Simulation summary

TaCo3 [P63/mmc], (10-10) surface, 8.8 Å film by HSE06 → electron work function 4.66 eV